Computed values

* TiNi2Ge [P63/mmc]: PBEsol bulk modulus 188 GPa
* HfNb3CN3 [Pm-3m]: PBEsol bulk modulus 318 GPa